First-principles data

With r2SCAN, we obtain for HfZr3O8 [No. 65] (remark: doubtful) a CBM effective mass of 0.86 m_0.
With PBEsol, we obtain for Rb2AgInCl6 double perovskite ((001) in-plane biaxial strain of -1%) a CBM effective mass of 0.26 m_0.
Calculations on Bi4PO4Cl [No. 12] with PBE+D3 (remark: doubtful: the gap is so narrow that the bands may be inverted) yield a CBM effective mass of 0.15 m_0.
Calculations on Zn2SeTe [R3m] with PBE yield a CBM effective mass of 0.08 m_0.
Calculations on Sc2AlN3 [No. 44] with WC yield a CBM effective mass of 0.92 m_0.
Calculations on Sc2AsPO8 [No. 119] (under uniaxial strain of +3% in the [100] direction) with optB88-vdW (remark: doubtful) yield a CBM effective mass of 0.87 m_0.
With PBEsol, we obtain for LuInGa2O6 [No. 164] a CBM effective mass of 0.28 m_0.
Calculations on cubic perovskite PbTiO3 with GLLB-SC (remark: doubtful) yield a CBM effective mass of 0.87 m_0.
Calculations on ScAl3O6 [No. 146] ((0001) in-plane biaxial strain of -1.5%) with LDA yield a CBM effective mass of 2.41 m_0.
Calculations on Li8SnO6 [R-3] with PBE+U yield a CBM effective mass of 0.58 m_0.
Calculations on GaAl3N4 [No. 6] (under uniaxial strain of -2% in the [100] direction) with PBE yield a CBM effective mass of 0.28 m_0.
Calculations on BaMg2S3 [No. 63] with PBEsol yield a CBM effective mass of 0.37 m_0.